Compound, Space group, System, Method, Result
ClBr, P2_1/c, -, r2SCAN+D3(BJ), lowest zone-center optical phonon frequency (negative if imaginary) 27.68 cm^-1
V4GaSiC2, P-6m2, -, PET-OMat-S (machine-learned potential), lowest zone-center optical phonon frequency (negative if imaginary) 114.5 cm^-1
Na2GeN2, I4/mmm, -, r2SCAN meta-GGA, lowest zone-center optical phonon frequency (negative if imaginary) 103.3 cm^-1
GeCu2O4, Fddd, -1% biaxial strain in the (110) plane, r2SCAN meta-GGA, lowest zone-center optical phonon frequency (negative if imaginary) 109.9 cm^-1
NbCoMo4, Cmmm, on the lattice of NbWMo4, r2SCAN meta-GGA, lowest zone-center optical phonon frequency (negative if imaginary) 128.1 cm^-1
ThCr2Si2-type SrCo2Si2, I4/mmm, -1% biaxial strain in the (001) plane, DFT (PBEsol), lowest zone-center optical phonon frequency (negative if imaginary) 163.9 cm^-1
NaAgCdSnS4, I-4, -, MACE-MPA-0 (machine-learned potential), lowest zone-center optical phonon frequency (negative if imaginary) 44.94 cm^-1
Ni2SiO4 spinel, -, +1.6% biaxial strain in the (110) plane, r2SCAN meta-GGA, lowest zone-center optical phonon frequency (negative if imaginary) 158.4 cm^-1
LaRhPdAu, Pmmm, -, DFT (PBEsol), lowest zone-center optical phonon frequency (negative if imaginary) 84.02 cm^-1; EPC constant λ 0.202; electron mean free path (EMFP) at 300 K 13.55 nm
Sc4GeSe2S, P2/m, -, DFT (PBEsol), lowest zone-center optical phonon frequency (negative if imaginary) 101.8 cm^-1
CuScTe2, I-42d, -, PET-MAD-S 1.6 (machine-learned potential), lowest zone-center optical phonon frequency (negative if imaginary) 45.05 cm^-1
NbTiWSi6, P2, -, PET-OMAD-S (machine-learned potential), lowest zone-center optical phonon frequency (negative if imaginary) 139.8 cm^-1